Compound  Symmetry  System  Functional  Remark  Result
HfVGe<sub>2</sub>  Imm2  -  DFT (PBEsol)  -  V/N 17.4 Å³ per atom
V2Al  Cmcm  -  HSE06 hybrid DFT  without LO-TO splitting  highest Γ-point phonon frequency 389 cm-1
SrIn<sub>2</sub>I<sub>4</sub>  C2/m  at 1 GPa  AM05  -  V/N 40.1 Å³ per atom
In<sub>3</sub>AsN<sub>2</sub>  Cmc2<sub>1</sub>  -  r2SCAN meta-GGA  -  average distance from As to its 4 nearest neighbors 2.627 Å
Al<sub>4</sub>NP<sub>3</sub>  R3m  -  HSE06 hybrid DFT  -  C<sub>13</sub> 57.56 GPa; C<sub>33</sub> 228.2 GPa; C<sub>44</sub> 46.39 GPa; Poisson's ratio (Hill) 0.297; H<sub>V</sub> (empirical estimate) 7.258 GPa; polycrystalline longitudinal sound velocity 8.153 km/s
WNbS<sub>2</sub>Te<sub>2</sub>  Cm  -  r2SCAN+rVV10  -  V/N 22.6 Å³ per atom
MgSnCl6  R-3  -  MACE-MPA-0 (machine-learned potential)  -  V/N 25.3 Å³ per atom
TiWVC<sub>3</sub>  P3m1  +1% biaxial strain in the (10-10) plane  PBEsol+SOC  -  theoretical E<sub>g</sub> 0.00 eV
ScGaAlN<sub>3</sub>  Imm2  -  r2SCAN meta-GGA  -  effective mass of electrons 0.52 m_0
MgBe<sub>2</sub>Se<sub>3</sub>  Cc  -  HSE06 hybrid DFT  -  theoretical direct band gap 3.887 eV
SrCaLa<sub>4</sub>In<sub>2</sub>N<sub>2</sub>  I4/mmm  +1.2% uniaxial strain along [110]  r2SCAN meta-GGA  -  theoretical E<sub>g</sub> 0.00 eV
CuHg<sub>2</sub>InTe<sub>4</sub>  Cm  +3.6% biaxial strain in the (010) plane  r2SCAN meta-GGA  -  lattice parameter a 17.42 Å; b-axis length 4.389 Å; unit cell dimension c 8.092 Å; mass density 6.608 g/cm3; average nearest-neighbor distance 2.750 Å; shortest bond length from Hg to its first coordination sphere 2.815 Å